Task: estimate the r2SCAN+rVV10 result for Cu$_2$MnSiSe$_4$ (I$\bar{4}$2m) (under biaxial strain of +1.6% in the (001) plane).
Answer: net magnetization 0.62 μ_B/atom

Q: What does hybrid DFT (HSE06) give for NiO (R-3m) (-2.25% uniaxial strain along [11-20], other dimensions held)?
A: The net magnetization is 0.00 μ_B/atom.

Task: estimate the vdW-DF result for Sc$_3$VO$_4$Br$_4$ (Fmm2) (at 6 GPa).
Answer: net magnetization 0.17 μ_B/atom

Q: What does DFT (LDA) give for Ca$_2$Co$_3$Au (R$\bar{3}$m) ((10$\bar{1}$0) in-plane biaxial strain of +2%, no out-of-plane cell relaxation)?
A: The net magnetization is 0.64 μ_B/atom.